formula & space group & functional & mean Ti–neighbor distance (4 nearest neighbors) [Å] \\
\hline
monoclinic Sc2Ti2O7 & C2/m & r2SCAN meta-GGA & 1.841 \\
orthorhombic ordered Zr1.5Ti0.5PbO2 & Amm2 & r2SCAN meta-GGA & 2.145 \\